DFT results

Task: estimate the AM05 result for Pt<sub>4</sub>Pd<sub>6</sub>LiCu [I4/mmm] (remark: doubtful: it includes the strain energy of another functional's geometry).
Answer: mixing energy relative to Pt<sub>2</sub>Pd<sub>3</sub>Cu and Pt<sub>2</sub>Pd<sub>3</sub>Li in the P4/mmm structure -8.682 meV atom⁻¹